Computed values

L21 SnPd2Zr / SCAN / density of electronic states g(E) within roughly 0.4 eV on either side of the Fermi level: 0.420 states/eV per atom
trigonal Cu2Ag5Co7 [P3m1], Au_Cu defect (site 1 of 2), 25% Au doping / BEEF-vdW / density of electronic states g(E) within roughly 0.4 eV on either side of the Fermi level: 0.748 states/eV per atom / spin polarization around the Fermi energy: -60.72 % / net spin magnetic moment per cell: 23.31 Bohr magnetons / largest atomic spin magnetic moment: 1.743 Bohr magnetons
orthorhombic Ir7Nb5 [Pmm2], V_Nb^× defect (site 3 of 3), simulation box of 24 atoms / DFT-HSE06 / density of electronic states g(E) within roughly 0.4 eV on either side of the Fermi level: 0.647 states/eV per atom
monoclinic WNbTa2Si8 [P2/m] / DFT-PBEsol / density of electronic states g(E) within roughly 0.4 eV on either side of the Fermi level: 0.243 states/eV per atom
Ti2Pt2Pd [P4/mbm], Ir substituting for Pt, 1 in 12 / DFT-PBEsol / density of electronic states g(E) within roughly 0.4 eV on either side of the Fermi level: 0.703 states/eV per atom
L10 NiFe [P4/mmm], Pd substituting for Fe, 6.25% Pd / DFT-r2SCAN / density of electronic states g(E) within roughly 0.4 eV on either side of the Fermi level: 0.587 states/eV per atom / spin polarization around the Fermi energy: -59.48 % / net spin magnetic moment per cell: 54.68 Bohr magnetons / largest atomic spin magnetic moment: 3.118 Bohr magnetons
monoclinic RhY2Si2 [C2/m] / DFT-r2SCAN / density of electronic states g(E) within roughly 0.4 eV on either side of the Fermi level: 0.587 states/eV per atom
NbRu6Al5 [Immm] / SG4 / density of electronic states g(E) within roughly 0.4 eV on either side of the Fermi level: 0.672 states/eV per atom